Calculated properties

gallium arsenide, boron interstitial, q = -1, defect density 1×10²⁰ cm⁻³, without phonon-carrier scattering
functional: PBEsol (partly with r²SCAN force constants) + T-matrix and Boltzmann transport
remark: the same calculation in r2SCAN missed its lab check on dopants that give free carriers; the defect's scattering is probably a little low; from a small supercell, whose images affect the defect strongly
mean phonon scattering rate at 0.5 THz due solely to defect-induced IFC changes: 0.36 ns⁻¹
mean phonon scattering rate at 1 THz due solely to defect-induced IFC changes: 11 ns⁻¹
mean phonon scattering rate at 1.5 THz due solely to defect-induced IFC changes: 92 ns⁻¹
mean phonon scattering rate at 2 THz due solely to defect-induced IFC changes: 100 ns⁻¹
mean phonon scattering rate at 3 THz due solely to defect-induced IFC changes: 110 ns⁻¹
mean phonon scattering rate at 4 THz due solely to defect-induced IFC changes: 50 ns⁻¹

zinc oxide, zinc-site platinum, defect charge -1, spin moment 1 μB, off-site Pt configuration, n_def = 1×10²⁰ cm⁻³, scattering by free carriers excluded
functional: PBEsol (partly with r²SCAN force constants) + T-matrix and Boltzmann transport
remark: the same calculation in r2SCAN missed its lab check on dopants that give free carriers; the defect's scattering is probably a little low; leaves out scattering by the defect's spin or reorientation
mean phonon scattering rate at 1.5 THz due solely to defect-induced IFC changes: 89 ns⁻¹
mean phonon scattering rate at 2 THz due solely to defect-induced IFC changes: 38 ns⁻¹
mean phonon scattering rate at 3 THz due solely to defect-induced IFC changes: 68 ns⁻¹
mean phonon scattering rate at 4 THz due solely to defect-induced IFC changes: 64 ns⁻¹

alpha-Al2O3 (R-3c), interstitial P, charge -1, no free-carrier scattering, 1e20 defects/cm³
functional: PBEsol (partly with r²SCAN force constants) + T-matrix and Boltzmann transport
remark: the same calculation in r2SCAN missed its lab check on dopants that give free carriers; the defect's scattering is probably a little low
mean phonon scattering rate at 2 THz due solely to defect-induced IFC changes: 3.9 ns⁻¹
mean phonon scattering rate at 3 THz due solely to defect-induced IFC changes: 28 ns⁻¹
mean phonon scattering rate at 4 THz due solely to defect-induced IFC changes: 230 ns⁻¹
mean phonon scattering rate at 6 THz due solely to defect-induced IFC changes: 280 ns⁻¹
mean phonon scattering rate at 8 THz due solely to defect-induced IFC changes: 240 ns⁻¹
mean phonon scattering rate at 12 THz due solely to defect-induced IFC changes: 270 ns⁻¹

aluminum antimonide, zinc interstitial, uncharged defects, concentration 1×10^20 cm^-3
functional: r²SCAN + T-matrix and Boltzmann transport
remark: this method missed its lab check
mean phonon scattering rate at 0.5 THz due solely to defect-induced IFC changes: 0.082 ns⁻¹
mean phonon scattering rate at 1 THz due solely to defect-induced IFC changes: 2.1 ns⁻¹
mean phonon scattering rate at 1.5 THz due solely to defect-induced IFC changes: 66 ns⁻¹
mean phonon scattering rate at 2 THz due solely to defect-induced IFC changes: 59 ns⁻¹
mean phonon scattering rate at 3 THz due solely to defect-induced IFC changes: 26 ns⁻¹

bixbyite indium oxide (Ia3̄), indium-site manganese, In site of C2 symmetry, q = +1, 3 unpaired e⁻, no free-carrier scattering, nd = 1×10²⁰ cm⁻³
functional: HSE06 (partly with r²SCAN force constants) + T-matrix and Boltzmann transport
remark: the same calculation in r2SCAN missed its lab check on dopants that give free carriers; the defect's scattering is probably a little low; leaves out scattering by the defect's spin or reorientation
mean phonon scattering rate at 0.5 THz due solely to defect-induced IFC changes: 0.012 ns⁻¹
mean phonon scattering rate at 1 THz due solely to defect-induced IFC changes: 0.20 ns⁻¹
mean phonon scattering rate at 1.5 THz due solely to defect-induced IFC changes: 1.1 ns⁻¹
mean phonon scattering rate at 2 THz due solely to defect-induced IFC changes: 3.9 ns⁻¹
mean phonon scattering rate at 3 THz due solely to defect-induced IFC changes: 38 ns⁻¹
mean phonon scattering rate at 4 THz due solely to defect-induced IFC changes: 44 ns⁻¹

indium gallium zinc oxide (R3m), gallium-site platinum, ordered structure, charge state -1, off-center Pt, free-carrier scattering neglected, defect concentration 1 × 10²⁰ cm⁻³
functional: PBEsol (partly with r²SCAN force constants) + T-matrix and Boltzmann transport
remark: the same calculation in r2SCAN missed its lab check on dopants that give free carriers; the defect's scattering is probably a little low; the real, disordered material conducts heat much less well
mean phonon scattering rate at 0.5 THz due solely to defect-induced IFC changes: 0.041 ns⁻¹
mean phonon scattering rate at 1 THz due solely to defect-induced IFC changes: 0.76 ns⁻¹
mean phonon scattering rate at 1.5 THz due solely to defect-induced IFC changes: 5.1 ns⁻¹
mean phonon scattering rate at 2 THz due solely to defect-induced IFC changes: 42 ns⁻¹
mean phonon scattering rate at 3 THz due solely to defect-induced IFC changes: 58 ns⁻¹
mean phonon scattering rate at 4 THz due solely to defect-induced IFC changes: 58 ns⁻¹

4H-silicon carbide (P6₃mc), silicon-site rhenium, 4H, Si(h) site, charge state +1, 2 unpaired electrons, free-carrier scattering neglected, defect concentration 1×10²⁰ cm⁻³
functional: r²SCAN + T-matrix and Boltzmann transport
remark: this method missed its lab check on dopants that give free carriers; the defect's scattering is probably a little low; leaves out scattering by the defect's spin or reorientation
mean phonon scattering rate at 2 THz due solely to defect-induced IFC changes: 0.081 ns⁻¹
mean phonon scattering rate at 3 THz due solely to defect-induced IFC changes: 0.42 ns⁻¹
mean phonon scattering rate at 4 THz due solely to defect-induced IFC changes: 1.4 ns⁻¹
mean phonon scattering rate at 6 THz due solely to defect-induced IFC changes: 8.6 ns⁻¹
mean phonon scattering rate at 8 THz due solely to defect-induced IFC changes: 66 ns⁻¹
mean phonon scattering rate at 12 THz due solely to defect-induced IFC changes: 43 ns⁻¹

beta-silicon nitride, nitrogen-site arsenic, N(6h) site, charge -2, As displaced off the lattice site, without free-carrier scattering, 1e20 cm⁻³ defects
functional: r²SCAN + T-matrix and Boltzmann transport
remark: this method missed its lab check on dopants that give free carriers; the defect's scattering is probably a little low; this method makes the pure crystal's conductivity far too high
mean phonon scattering rate at 2 THz due solely to defect-induced IFC changes: 0.83 ns⁻¹
mean phonon scattering rate at 3 THz due solely to defect-induced IFC changes: 7.7 ns⁻¹
mean phonon scattering rate at 4 THz due solely to defect-induced IFC changes: 20 ns⁻¹
mean phonon scattering rate at 6 THz due solely to defect-induced IFC changes: 200 ns⁻¹
mean phonon scattering rate at 8 THz due solely to defect-induced IFC changes: 220 ns⁻¹
mean phonon scattering rate at 12 THz due solely to defect-induced IFC changes: 200 ns⁻¹

gallium phosphide, phosphorus-site chlorine, neutral, Cl relaxed off-center, defect concentration 1 × 10²⁰ cm⁻³
functional: HSE06 (partly with r²SCAN force constants) + T-matrix and Boltzmann transport
remark: the same calculation in r2SCAN missed its lab check; rough, as an atom is too loosely held to be harmonic
mean phonon scattering rate at 0.5 THz due solely to defect-induced IFC changes: 0.23 ns⁻¹
mean phonon scattering rate at 1 THz due solely to defect-induced IFC changes: 7.4 ns⁻¹
mean phonon scattering rate at 1.5 THz due solely to defect-induced IFC changes: 200 ns⁻¹
mean phonon scattering rate at 2 THz due solely to defect-induced IFC changes: 140 ns⁻¹
mean phonon scattering rate at 3 THz due solely to defect-induced IFC changes: 76 ns⁻¹

cubic BAs (F-43m), interstitial Mo, neutral, 1e20 defects/cm³
functional: r²SCAN + T-matrix and Boltzmann transport
remark: this method missed its lab check
mean phonon scattering rate at 1.5 THz due solely to defect-induced IFC changes: 2.0 ns⁻¹
mean phonon scattering rate at 2 THz due solely to defect-induced IFC changes: 9.5 ns⁻¹
mean phonon scattering rate at 3 THz due solely to defect-induced IFC changes: 270 ns⁻¹
mean phonon scattering rate at 4 THz due solely to defect-induced IFC changes: 120 ns⁻¹
mean phonon scattering rate at 6 THz due solely to defect-induced IFC changes: 130 ns⁻¹
mean phonon scattering rate at 8 THz due solely to defect-induced IFC changes: 140 ns⁻¹

zinc-blende AlP (F-43m), La on Al's site, neutral, 1e20 defects/cm³
functional: HSE06 (partly with r²SCAN force constants) + T-matrix and Boltzmann transport
remark: the same calculation in r2SCAN missed its lab check; from a small supercell, whose images affect the defect strongly
mean phonon scattering rate at 1 THz due solely to defect-induced IFC changes: 1.6 ns⁻¹
mean phonon scattering rate at 1.5 THz due solely to defect-induced IFC changes: 19 ns⁻¹
mean phonon scattering rate at 2 THz due solely to defect-induced IFC changes: 500 ns⁻¹
mean phonon scattering rate at 3 THz due solely to defect-induced IFC changes: 90 ns⁻¹
mean phonon scattering rate at 4 THz due solely to defect-induced IFC changes: 100 ns⁻¹
mean phonon scattering rate at 6 THz due solely to defect-induced IFC changes: 63 ns⁻¹